compound & space group & functional & remark & result \\
\hline
C12H18Fe3N4O18 & #2 & r2SCAN+U+rVV10 & - & C 2p orbital occupancy per atom 2.0; band center ε_2p − E_VBM of occupied C states -6.82 eV; O 2p orbital occupancy per atom 4.9; band center ε_2p − E_VBM of occupied O states -5.26 eV \\
C13H12O2S2 & #2 & r2SCAN+rVV10 & - & average Bader charge of C -0.09 e; average Bader charge of H 0.09 e; average Bader charge of O -1.33 e; average Bader charge of S 1.36 e \\
CuRhS2 & #11 & r2SCAN & - & conduction-band effective mass at 6° from the normal to the (001) plane 0.32 m0; b-axis electron effective mass 0.37 m0; conduction-band effective mass at 6° from the a axis 0.45 m0 \\
Ba5In6 & #187 & r2SCAN & - & C11 48.0 GPa; C12 16.2 GPa; C13 14.5 GPa; C33 56.9 GPa; C44 10.3 GPa \\
RbLi4NbO5 & P-1 & r2SCAN & - & average electron effective mass 5.00 m0 \\
Ba2MgRh4Sn3 & #115 & r2SCAN & - & DOS at EF 0.46 per eV per atom \\
Ba2PaSb3 & #12 & r2SCAN+rVV10 shifted to the HSE06 gap & - & zero-frequency electronic refractive index 3.63; ε∞ 13.2; n(589 nm) 3.20; long-wavelength Δn 0.228; double refraction for 589 nm light 0.183; photon energy hν at the 1 per micron onset of direct absorption 1.13 eV \\
Ca4Hg3Cd & R-3m & r2SCAN & - & average volume of calcium atoms by Bader partitioning 15.2 Å³; average volume of mercury atoms by Bader partitioning 39.0 Å³; average volume of cadmium atoms by Bader partitioning 36.2 Å³ \\
CeYbSi2O7 & #5 & r2SCAN+U & - & Ce 5d orbital occupancy per atom 1.2; centre of gravity of the occupied Ce 5d states with respect to the Fermi energy -5.05 eV; Ce 4f orbital occupancy per atom 1.1; centre of gravity of the occupied Ce 4f states with respect to the Fermi energy -0.70 eV; Yb 5d orbital occupancy per atom 1.0; centre of gravity of the occupied Yb 5d states with respect to the Fermi energy -4.88 eV \\
Ca4ZnIn2 & #166 & r2SCAN & - & In quadrupolar coupling constant CQ (absolute value) 31.1 MHz; highest nuclear quadrupole resonance frequency of indium 5.18 MHz \\
Nb2Fe3Sn & #194 & r2SCAN & - & niobium 4d density of states at the Fermi energy per eV per niobium atom 0.94; iron 3d density of states at the Fermi energy per eV per iron atom 0.50; tin 5s density of states at the Fermi energy per eV per tin atom 0.012; tin 5p density of states at the Fermi energy per eV per tin atom 0.13 \\
Na3Ca2TcO6 & #12 & r2SCAN & - & mean atomic spin moment of technetium including its induced spin density 2 Bohr magnetons \\
BiAlRhO6 & P-31c & HSE06 & - & calculated E_gap 0.50 eV \\
Nb6RuAu & #200 & r2SCAN & metallic, and in good metals electrons carry most of the heat & electronic thermal conductivity LσT at room temperature (Wiedemann–Franz) 13 W/mK; ratio of bulk modulus to shear modulus 2.38; longitudinal speed of sound 5.64 km/s; vt 2.93 km/s; average sound velocity 3.28 km/s; TD 377 K; minimal lattice thermal conductivity (k_min) 0.95 W/mK \\
Mg2Pt2Zn3 & C2/m & r2SCAN & - & Vzz(Mg) -1.47 ×10²¹ V/m²; Mg quadrupolar asymmetry parameter ηQ 0.54; Mg quadrupolar coupling constant CQ (absolute value) 7.06 MHz; highest nuclear quadrupole resonance frequency of magnesium 2.01 MHz \\
Y2Sc2CBr4Cl & C2/m & r2SCAN+rVV10 & - & nearest-neighbour bond length d(Sc–C) 2.24 Å; nearest-neighbour bond length d(Y–C) 2.46 Å; nearest-neighbour bond length d(Sc–Br) 2.72 Å; nearest-neighbour bond length d(Y–Cl) 2.87 Å \\
K3Cd2RhO6 & #12 & r2SCAN & - & bare plasma frequency ωpl 0.92 eV; RMS Fermi velocity 1.89 ×10⁵ m/s; figure of merit ρ0λ 116 ×10⁻¹⁶ Ω m²; ωp,min 0.02 eV; maximum Drude plasma frequency 1.13 eV; resistivity × MFP along the best axis 76.7 ×10⁻¹⁶ Ω m² \\
γ′-Ni3Al & Pm-3m & r2SCAN & - & bare plasma frequency ωpl 4.49 eV; RMS Fermi velocity 4.17 ×10⁵ m/s; figure of merit ρ0λ 11.6 ×10⁻¹⁶ Ω m²; degree of spin polarization of the current 4 % \\
Y2NiRhB2N2 & #115 & r2SCAN & metallic, and in good metals electrons carry most of the heat & ratio of bulk modulus to shear modulus 1.91; longitudinal speed of sound 7.08 km/s; vt 3.93 km/s; average sound velocity 4.38 km/s; TD 571 K; minimal lattice thermal conductivity (k_min) 1.6 W/mK \\
BaLaAlO4 & P212121 & r2SCAN + SOC & - & spin splitting of the valence band 4 meV; conduction-band spin splitting 6 meV \\
NiCrO3 & #2 & HSE06 & - & magnitude of the largest Cr magnetic moment within atomic spheres 1.67 Bohr magnetons; magnitude of the largest Ni magnetic moment within atomic spheres 1.67 Bohr magnetons \\
Ti2FeGa2 & #141 & r2SCAN & metallic, and in good metals electrons carry most of the heat & ratio of bulk modulus to shear modulus 1.34; longitudinal speed of sound 5.94 km/s; vt 3.63 km/s; average sound velocity 4.01 km/s; TD 482 K; minimal lattice thermal conductivity (k_min) 1.2 W/mK \\
Ni9RuGa2 & #123 & r2SCAN & - & free-carrier plasma energy without interband screening 4.48 eV; minimum Drude plasma frequency over polarization directions 4.26 eV; position of the lowest plasmon resonance 12.94 eV; localized surface plasmon resonance quality factor −ε1/ε2 at 633 nm 0.53; absorptance averaged over the solar spectrum in the opaque limit 32 %; visible light transmission (VLT) through a 10 nm film 18 % \\
Cu2ZrTeSeS & #12 & r2SCAN & - & C44 17.5 GPa; C55 20.9 GPa; C66 18.5 GPa; C15 16.5 GPa; C25 7.8 GPa; C35 9.6 GPa \\
MgFe2CoC & #123 & r2SCAN & - & largest sphere-integrated spin magnetic moment 2.25 Bohr magnetons \\
NiRu3As6P2 & #10 & r2SCAN & - & modulus of elasticity in shear 105 GPa; Young's modulus E 257 GPa; Poisson ratio (ν) 0.23; mass per unit volume 7.51 g/cm^3; incompressibility K 154 GPa; elastic anisotropy (universal index) 0.56 \\
Fe6RhPd & #65 & r2SCAN & - & bare plasma frequency ωpl 5.25 eV; RMS Fermi velocity 4.73 ×10⁵ m/s; figure of merit ρ0λ 12.6 ×10⁻¹⁶ Ω m²; ωp,min 5.18 eV; maximum Drude plasma frequency 5.29 eV; resistivity × MFP along the best axis 10.9 ×10⁻¹⁶ Ω m² \\
SrLa2SnO6 & #148 & r2SCAN & - & C11 208 GPa; C12 92.0 GPa; C13 41.7 GPa; C33 149 GPa; C44 40.1 GPa; C14 -5.0 GPa \\
CuCrTaO6 & #102 & HSE06 & - & magnitude of the largest Cr magnetic moment within atomic spheres 1.67 Bohr magnetons; magnitude of the largest Cu magnetic moment within atomic spheres 1.10 Bohr magnetons; magnitude of the largest O magnetic moment within atomic spheres 0.20 Bohr magnetons \\
SrScS2F & P4/mmm & r2SCAN & - & C11 154 GPa; C12 49.9 GPa; C13 25.7 GPa; C33 196 GPa; C44 31.8 GPa; C66 47.3 GPa \\
Rb4K3F8 & #12 & r2SCAN & - & nearest-neighbour bond length d(Rb–F) 2.62 Å; nearest-neighbour bond length d(K–F) 2.70 Å \\
TlCu6O8I & #225 & HSE06 & - & calculated Eg (one spin channel) 2.55 eV \\